Calculated properties

TASK gives C10H4Cl4N2O2 (C2/c, #15) (at 4.5 GPa) a theoretical smallest valence-to-conduction band gap at the same k-point of 3.055 eV. SevenNet-l3i5 (machine-learned potential) gives Cu5IrNi6 (Immm, #71) a lowest optical phonon frequency at Γ (imaginary shown as negative) of 85.46 1/cm.